DFT results

[r2SCAN] tetragonal Sr4Zn [I4/mmm], neutral strontium vacancy (V_Sr) (13-fold site), 25 atoms per supercell: density of states N(E) averaged over approximately E_F ± 0.4 eV = 1.119 states/eV per atom
[r2SCAN+rVV10] MgHfPd2 [Fm-3m], Ti substituting for Hf, 1 in 8: density of states N(E) averaged over approximately E_F ± 0.4 eV = 0.583 states/eV per atom